First-principles data

We ran DFT (PBEsol) on the (100) surface of Pt2Pd2Ni5 [C2/m] (10.4 Å film) and found that its magnetic moment per atom is 0.56 μB/atom.
We ran DFT-LDA on CdZn3Se2Te2 [Amm2] (remark: doubtful: it includes the strain energy of another functional's geometry) and found that its ΔEf is -0.48 eV per atom.
When Zr2AuAl2 [P4/mbm] is calculated with WC (remark: doubtful: it includes the strain energy of another functional's geometry), the ΔEf is -0.60 eV per atom.
When the (0001) surface of Au3Ag [P63/mmc] (7.2 Å film) is calculated with MS0 (remark: doubtful), the work function is 5.23 eV.